Computed values

## Ta4CrMo5C4N6 (space group Cm), middle pair
PET-OMat-S (machine-learned potential) results
remark: doubtful: the cells may differ in a second way, such as a distortion that only some of them made, so their differences needn't come from the stated change
pair association energy (negative favors association): -0.399 eV

## Ag7HgAl4 (space group C2/m), well-separated dopants
r2SCAN results
remark: doubtful
pair association energy (negative favors association): 0.061 eV

## Mo15Si2Sb10 (space group Cm), near configuration
r2SCAN+SOC results
remark: doubtful: it includes the strain energy of another functional's geometry
pair association energy (negative favors association): -0.076 eV

## Nb8MoRh7 (space group Cmmm), far pair
r2SCAN results
remark: doubtful
pair association energy (negative favors association): -0.507 eV